Computed values

Q: What does HSE06+BSE give for chalcopyrite AgAlS2 (I-42d)?
A: The refractive index n at 589 nm with electron-hole interaction is 2.506.
Experimentally, AgAlS2 (I-42d) has a refractive index of 2.3 (chalcopyrite).

Task: estimate the rev-vdW-DF2 result for Pt₃PdSe₈ (platinum palladium selenide) (R-3m, #166).
Answer: atomic volume 22.4 Å3/atom

Task: estimate the HSE06 result for NbV₇B₈ (niobium vanadium boride) (C2, #5) (+3% (001) biaxial strain).
Answer: electronic DOS in a window of about ±0.4 eV centered on the Fermi energy 0.287 states/eV per atom

Task: estimate the r2SCAN result for Pt₂Al₃ intermetallic (P-3m1, #164) (uniaxial strain ∥ [0001]: +2.4%) (remark: without LO-TO splitting).
Answer: highest optical phonon frequency at Γ 336 cm^-1